| Crystal | Symmetry | Case | Method | Remark | Formation energy [eV] |
|---|---|---|---|---|---|
| Ti2Cr2GaS8 | Imm2 | neutral Ga-on-Cr antisite, 26-atom cell, from the pure elements | r2SCAN+rVV10 | doubtful: it includes the strain energy of another functional's geometry | 1.15 |
| cubic Hf₃N₄ | - | neutral N self-interstitial, in the nitrogen-rich limit, using a cell of 28 atoms | SevenNet-l3i5 (machine-learned potential) | - | 2.72 |
| ZrSHCl | #160 | neutral vacancy on the Cl sublattice, 28-site supercell, all Δμ = 0 relative to the elemental phases | DFT-LDA | doubtful: it includes the strain energy of another functional's geometry | 3.99 |
| Mg4RhNi | P4/mmm | neutral Mg-on-Rh antisite, 24-atom cell, from the pure elements | r2SCAN meta-GGA | - | 1.48 |
| Ga₅In₃As₈ | #6 | neutral vacancy on the In sublattice (site 1 of 3), 32-site supercell, all Δμ = 0 relative to the elemental phases | MS-PBEl | doubtful: it includes the strain energy of another functional's geometry | 2.90 |
| Ba₂H₃I | #164 | neutral vacancy on the I sublattice, 24-site supercell, all Δμ = 0 relative to the elemental phases | SevenNet-l3i5 (machine-learned potential) | - | 2.98 |
| InAuY | #157 | neutral Au-on-In antisite defect, 27-site supercell, all Δμ = 0 relative to the elemental phases | DFT (PBEsol) | - | 0.00 |
| CdNaK₂F₆ | #87 | neutral interstitial H atom, 30-site supercell, all Δμ = 0 relative to the elemental phases | r2SCAN meta-GGA | - | -3.38 |